Calculated properties

C on Si's site next to F on C's site in 4H-SiC (P63mc) (4H polytype, charge -1, on the C site with 4 Si at 1.88 to 1.90 Å and the Si site with 4 C at 1.89 to 1.90 Å) was studied in DFT (r2SCAN) (remark: such values missed their lab check), where its initial-state C 1s binding-energy shift from the perfect crystal (one atom 1.3 Å from the defect's centre) equals 1.38 eV, its initial-state C 1s binding-energy shift from the perfect crystal (one atom 1.7 Å from the defect's centre) equals 0.15 eV, its initial-state C 1s binding-energy shift from the perfect crystal (mean over 2 atoms 2.1 Å from the defect's centre) equals 0.14 eV, its initial-state C 1s binding-energy shift from the perfect crystal (mean over 2 atoms 3.2 Å from the defect's centre) equals -0.36 eV, its initial-state C 1s binding-energy shift from the perfect crystal (mean over 2 atoms 4.0 Å from the defect's centre) equals -0.55 eV and its initial-state C 1s binding-energy shift from the perfect crystal (one atom 4.2 Å from the defect's centre, the lower in value of 2 sorts there) equals -0.54 eV.